DFT results

W3Ge2Si4 (Cm) | LDA | cell volume per atom: 13.6 A^3/atom
Sn2CGe (Cm) | optB88-vdW | cell volume per atom: 23.1 A^3/atom